DFT results

When a vacuum-separated HfO2 (-111) slab containing 6 cation layers and constructed from the monoclinic structure (space group P21/c) (bare, doped with 1 Zr for Hf per 44 Å² cell, dopants in the second cation layer) is calculated with r2SCAN+rVV10 (remark: this method missed its lab check), the segregation energy from the film's middle (negative if favorable) is -0.003 eV per Zr.